Calculated properties

At the DFT-PBE level, TaWCo₆ intermetallic (space group P6̄m2) (+1% isotropic strain within the (101̄0) plane) shows a c-axis length of 4.166 Å, a density of 12.51 g/cm^3, a mean nearest-neighbour distance of 2.488 Å, a smallest first-neighbour distance of tantalum of 2.557 Å, a first-shell Ta bond distance (max.) of 2.602 Å and a strain perpendicular to the (101̄0) plane of -0.724 %.